{"formula": "Ta-Ni-Ga compound TaNiGa", "sg": "Cmcm", "xc": "DFT (LDA)", "remark": "doubtful: it includes the strain energy of another functional's geometry", "E − E(F-43m) [meV/atom]": 69.38}
{"formula": "indium telluride In2Te3", "sg": "Imm2", "xc": "HSE06+D3(BJ)", "remark": "doubtful: it includes the strain energy of another functional's geometry", "E − E(F-43m) [meV/atom]": -51.25}